Simulation summary

Formula	System	Theory	Remark	Result
an O vacancy with added H near the interface of amorphous HfO2 on amorphous SiO2	1.5 Å into the amorphous SiO2 from interface 1	HSE06	one site in one model; the defect moves or rebonds away from this site; includes a wider rearrangement of the stack; not checked against measurements	binding energy Eb referenced to an isolated H atom, positive for a bound state, for the Fermi level at the conduction band minimum of amorphous HfO₂ 4.37 eV
initially uncovered monoclinic-phase WO₃ (001) facet following adsorption of 5.5 HF per square nanometre	removal of one surface atom as H2O(g), in-plane supercell area: 1.08 nm2	rev-vdW-DF2//r2SCAN+rVV10	not checked against measurements; an upper bound	lowest-energy removal cost among the sites examined, any ligands taken off the surface 1.09 eV
amorphous In2O3	O atom (of a hydroxyl; neighbours In at 2.19 Å (which has 6 O), In at 2.32 Å (6 O), In at 2.43 Å (7 O); H at 0.976 Å; 0.98 Å from the defect) at interstitial H (charge +1; as a hydroxyl; nearest metals In at 2.4 Å, In at 2.7 Å, In at 2.7 Å, In at 2.8 Å and In at 2.8 Å)	HSE06 ΔSCF on r2SCAN geometries	a learned potential made the glass; without the cell's charged background, about 0.2 eV higher per unit of positive charge	O 1s core-level binding energy shift relative to the O average in the defect-free film 1.37 eV
O-modified Ru(101̄0) (1.1 O nm⁻² added to the bare surface)	recoil ejection of O from the surface, one trajectory with 6.261 eV imparted along the outward normal to the topmost atom, O, held to the surface by 3 O-Ru bonds, 0.92 nm² surface cell at 0 K	r2SCAN molecular dynamics	-	peak pull-back force F_max(O) 4.40 eV/Å; vertical rise Δz of O at maximum force 0.71 angstrom; emission angle with respect to the normal at the moment the oxygen escapes the surface 42 deg; tangential kinetic energy of the oxygen atom as it breaks free of the surface 0.30 eV; instantaneous kinetic energy of the substrate atoms as the O breaks clear 0.10 eV; maximum substrate atom displacement at the moment of O escape 0.13 angstrom